Simulation summary

1. lanthanum-doped wurtzite AlN (8.33% of cation sites), (0001) film at -2% biaxial strain, one quasi-random Al44La4N48 cell, single domain: r2SCAN+rVV10 e33 (clamped-ion) -0.64 C/m², internal-strain part of the piezoelectric stress constant e33 1.80 C/m², clamped-ion elastic stiffness constant c33 463 GPa
2. magnesium-doped wurtzite ZnO (58.3% of cation sites), stress-free, one quasi-random Mg28Zn20O48 cell, single domain: r2SCAN+rVV10 e33 (clamped-ion) -0.34 C/m², internal-strain part of the piezoelectric stress constant e33 1.94 C/m², clamped-ion elastic stiffness constant c33 277 GPa
3. Hf0.75Zr0.25O2 (polar orthorhombic Pca2₁) doped with Al on 12.5% of the cation sublattice and charge-balanced by vacancies on 3.12% of O sites, stress-free, one quasi-random Hf21Zr7Al4O62 cell, single domain, axis 1 the long one and 3 along the polarization as counted from fluorite: r2SCAN+rVV10 e33 (clamped-ion) 0.48 C/m², internal-strain part of the piezoelectric stress constant e33 -2.86 C/m², clamped-ion elastic stiffness constant c33 443 GPa
4. wurtzite Al0.67Sc0.33N with Ge on 6.25% of the cation sites and compensating vacancies on 2.08% of the cation sites, stress-free, one quasi-random Al28Sc16Ge3N48 cell, single domain: r2SCAN+rVV10 e33 (clamped-ion) -0.51 C/m², internal-strain part of the piezoelectric stress constant e33 3.03 C/m², clamped-ion elastic stiffness constant c33 369 GPa
5. Zn-Ti co-doped wurtzite GaN with 16.7% Zn and 16.7% Ti on the cation sites, (0001) film at -2% biaxial strain, one quasi-random Ga32Zn8Ti8N48 cell, single domain: r2SCAN+rVV10 e33 (clamped-ion) -1.11 C/m², internal-strain part of the piezoelectric stress constant e33 1.70 C/m², clamped-ion elastic stiffness constant c33 451 GPa
6. yttrium-doped wurtzite GaN (8.33% of cation sites), (0001) film at +2% biaxial strain, one quasi-random Ga44Y4N48 cell, single domain: r2SCAN+rVV10 e33 (clamped-ion) -0.78 C/m², internal-strain part of the piezoelectric stress constant e33 2.19 C/m², clamped-ion elastic stiffness constant c33 398 GPa
7. lanthanum-doped wurtzite Ga0.75Sc0.25N (2.08% of cation sites), stress-free, one quasi-random Ga35Sc12LaN48 cell, single domain: r2SCAN+rVV10 e33 (clamped-ion) -0.89 C/m², internal-strain part of the piezoelectric stress constant e33 2.47 C/m², clamped-ion elastic stiffness constant c33 374 GPa
8. wurtzite GaN with Ca on 4.17% of the cation sites and Nb on 2.08% of the cation sites, stress-free, one quasi-random Ga45Ca2NbN48 cell, single domain: r2SCAN+rVV10 e33 (clamped-ion) -0.87 C/m², internal-strain part of the piezoelectric stress constant e33 1.74 C/m², clamped-ion elastic stiffness constant c33 437 GPa
9. calcium-doped wurtzite ZnO (25% of cation sites), (0001) film at +1% biaxial strain, one quasi-random Zn36Ca12O48 cell, single domain: r2SCAN+rVV10 e33 (clamped-ion) -0.50 C/m², internal-strain part of the piezoelectric stress constant e33 2.39 C/m², clamped-ion elastic stiffness constant c33 241 GPa
10. boron-doped wurtzite AlN (12.5% of cation sites), stress-free, one quasi-random Al42B6N48 cell, single domain: r2SCAN+rVV10 e33 (clamped-ion) -0.47 C/m², internal-strain part of the piezoelectric stress constant e33 1.75 C/m², clamped-ion elastic stiffness constant c33 507 GPa
11. HfO2 (polar orthorhombic Pca2₁) doped with La on 6.25% of the cation sublattice and charge-balanced by vacancies on 1.56% of O sites, stress-free, one quasi-random Hf30La2O63 cell, single domain, axis 1 the long one and 3 along the polarization as counted from fluorite: r2SCAN+rVV10 e33 (clamped-ion) 0.58 C/m², internal-strain part of the piezoelectric stress constant e33 -2.04 C/m², clamped-ion elastic stiffness constant c33 436 GPa
12. polar orthorhombic (Pca21) HfO2, (101) film at 0% biaxial strain, single domain, axis 1 the long one and 3 along the polarization as counted from fluorite: r2SCAN+rVV10 e33 (clamped-ion) 0.62 C/m², internal-strain part of the piezoelectric stress constant e33 -2.02 C/m², clamped-ion elastic stiffness constant c33 455 GPa
13. Al0.67Sc0.33N:P (wurtzite, 8.33% of anion sites substituted), stress-free, one quasi-random Al32Sc16P4N44 cell, single domain: r2SCAN+rVV10 e33 (clamped-ion) -0.52 C/m², internal-strain part of the piezoelectric stress constant e33 2.39 C/m², clamped-ion elastic stiffness constant c33 360 GPa
14. ZrO2 (polar orthorhombic Pca2₁) doped with Er on 18.8% of the cation sublattice and charge-balanced by vacancies on 4.69% of O sites, stress-free, one quasi-random Zr26Er6O61 cell, single domain, axis 1 the long one and 3 along the polarization as counted from fluorite: r2SCAN+rVV10 (remark: the polar phase is strongly distorted; a more distorted form of the stress-free polar phase is lower) e33 (clamped-ion) 0.41 C/m², internal-strain part of the piezoelectric stress constant e33 -0.36 C/m², clamped-ion elastic stiffness constant c33 425 GPa
15. polar orthorhombic (Pca2_1) Hf0.5Zr0.5O2, La on 6.25% of cation sites, compensating O vacancies on 1.56% of O sites, uncompensated O vacancies on 3.12% of O sites, stress-free, one quasi-random Hf15Zr15La2O61 cell, single domain, axis 1 the long one and 3 along the polarization as counted from fluorite: r2SCAN+rVV10 e33 (clamped-ion) 0.58 C/m², internal-strain part of the piezoelectric stress constant e33 -2.29 C/m², clamped-ion elastic stiffness constant c33 407 GPa